First-principles data

According to WC, a neutral Ni(Si) center in Co3NiSi8 (#221) (24-atom simulation cell, with respect to the elemental phases) (remark: doubtful: it includes the strain energy of another functional's geometry) has a defect formation energy of 1.19 eV.

At the MACE-MPA-0 (machine-learned potential) level, a neutral v(Li) center in orthorhombic lithium magnesium nitride (24-atom simulation cell, with respect to the elemental phases) shows a defect formation energy of 1.33 eV.

At the PET-OMat-S (machine-learned potential) level, a neutral As vacancy (site 2 of 2) in In2PAs (R3m) (32-atom cell, from the pure elements) shows a defect formation energy of 2.10 eV.

According to PBE, a neutral N(i) center in Ga4P3N (#215) (32-atom simulation cell, with respect to the elemental phases) has a defect formation energy of 1.76 eV.

According to r2SCAN, a neutral v(Ru) center in ruthenium aluminide (#166) (+1% biaxial (111) strain, 32-atom supercell, Ru-rich conditions) (remark: doubtful: it includes the strain energy of another functional's geometry) has a defect formation energy of 1.72 eV.

According to PBEsol, a neutral v(Te) center (site 3 of 4) in SnGe3Te4 (#8) (32-atom simulation cell, with respect to the elemental phases) has a defect formation energy of 1.65 eV.

According to PBE, a neutral Hf(Zr) center in a sheet of HfZrSnSe6 (36-atom simulation cell, with respect to the elemental phases) (remark: doubtful: it includes the strain energy of another functional's geometry) has a defect formation energy of -0.09 eV.

According to PBE, a neutral Si(Ge) center in GeSi2N4 (#11) (28-atom simulation cell, with respect to the elemental phases) (remark: doubtful: it includes the strain energy of another functional's geometry) has a defect formation energy of -2.57 eV.

At the PBE level, a neutral v(Ga) center in a sheet of gallium germanium telluride (24-atom simulation cell, with respect to the elemental phases) shows a defect formation energy of 1.83 eV.

According to PBEsol, a neutral H(i) center in iron diarsenide (#58) (24-atom simulation cell, As-rich chemical potentials) has a defect formation energy of 0.56 eV.

According to PET-OMAD-S (machine-learned potential), a neutral N(i) center in Hf3Ti3N4 (#155) (40-atom simulation cell, with respect to the elemental phases) has a defect formation energy of -2.98 eV.

At the optB86b-vdW level, a neutral Ge(i) center in Mo2SiGe3 (#26) (24-atom simulation cell, with respect to the elemental phases) (remark: doubtful: it includes the strain energy of another functional's geometry) shows a defect formation energy of 6.25 eV.

According to MACE-MPA-0 (machine-learned potential), a neutral H interstitial in NbMo2TaS8 (P-6m2) (36-atom cell, from the pure elements) (remark: doubtful: it includes the strain energy of another functional's geometry) has a defect formation energy of -0.06 eV.

At the PET-MAD-S 1.6 (machine-learned potential) level, a neutral Hf(Zr) center in HfZr (#166) (32-atom simulation cell, Zr-rich chemical potentials) shows a defect formation energy of -0.11 eV.

At the MACE-MPA-0+D3(BJ) (machine-learned potential) level, a neutral Al(As) center (next to 4 Ga) in Ga2AlAs3 (#156) (24-atom simulation cell, with respect to the elemental phases) shows a defect formation energy of 1.79 eV.

At the revPBE level, a neutral Sb(Al) center (site 2 of 3) in Ga3Al3As5Sb (#1) (24-atom simulation cell, with respect to the elemental phases) (remark: doubtful: it includes the strain energy of another functional's geometry) shows a defect formation energy of 2.62 eV.

According to PBEsol, a neutral v(As) center in RhNiAs (#129) (24-atom simulation cell, with respect to the elemental phases) has a defect formation energy of 3.75 eV.

At the LDA level, a neutral v(Zn) center in chalcopyrite ZGP (32-atom simulation cell, with respect to the elemental phases) shows a defect formation energy of 2.97 eV.

At the SCAN level, a neutral P-on-Ga antisite in zinc-blende GaP (F-43m) (32-atom cell, Ga-rich) (remark: doubtful: it includes the strain energy of another functional's geometry) shows a defect formation energy of 4.15 eV.

At the PBE level, a neutral In(Al) center (7-fold site) in Cu2InAl3 (#42) (36-atom simulation cell, with respect to the elemental phases) (remark: doubtful) shows a defect formation energy of 0.39 eV.

At the PBE level, a neutral v(C) center (site 2 of 2) in Ta6C2N (#149) (27-atom simulation cell, with respect to the elemental phases) (remark: doubtful: it includes the strain energy of another functional's geometry) shows a defect formation energy of 2.37 eV.

At the PET-MAD-S 1.6 (machine-learned potential) level, a neutral Ti(i) center in TiNbAlC (#164) (32-atom simulation cell, with respect to the elemental phases) shows a defect formation energy of 2.75 eV.

At the PBE level, a neutral Cu(i) center in InCu7O4 (#12) (24-atom simulation cell, with respect to the elemental phases) shows a defect formation energy of 1.32 eV.

According to PBEsol, a neutral v(Sn) center in SnSi3 (#160) (28-atom simulation cell, Sn-rich chemical potentials) has a defect formation energy of 2.27 eV.